Computed values

β-Si₃N₄(0001) with surface group densities of 6.0 nm⁻² for NH₂ and 6.0 nm⁻² for NH, etch step (*N)SnF3 + HF(g) + H2O(g) → *NH + H2O(g) + SnF4(g) (HF breaking the last Sn-N back bond, with H2O as the proton's relay; once the site has reacted with 2 HF; Sn in place of the reacting Si atom; the site also has a dative bond to *NH; the site also has a dative bond to *NH2), 1.50 nm² supercell by HSE06-D3(BJ)//r²SCAN+rVV10 (remark: not checked against measurements; a proton is already shared or passed in the adsorbed state) → energy of co-adsorption of both molecules prior to reaction (exothermic negative) -1.37 eV
Ge(111), with one H on each top Ge atom, etch step (*Ge)GeH2(OH) + HF(g) + H2O(g) → *GeH + GeH2F(OH)(g) + H2O(g) (HF breaking the last Ge-Ge back bond, with H2O as the proton's relay), 1.25 nm² cell by r²SCAN+rVV10 (remark: not checked against measurements) → energy of co-adsorption of both molecules prior to reaction (exothermic negative) -1.08 eV, relative energy of the separated products (separated reactants = 0) -0.08 eV, reaction energy from separated reactants to adsorbed products -0.61 eV, E(both gaseous products desorbed) − E(both adsorbed) 0.53 eV
α-quartz SiO2(0001) with 9.7 geminal silanols per nm², etch step (*O)SiF3 + HCl(g) + NH3(g) → *OH + NH3(g) + SiClF3(g) (HCl breaking the last Si-O back bond, with NH3 as the proton's relay; once the site has reacted with 1 HF), 1.44 nm² cell by HSE06-D3(BJ)//r²SCAN+rVV10 with a CCSD(T) cluster correction (remark: not checked against measurements; a proton is already shared or passed in the adsorbed state) → energy of co-adsorption of both molecules prior to reaction (exothermic negative) -1.19 eV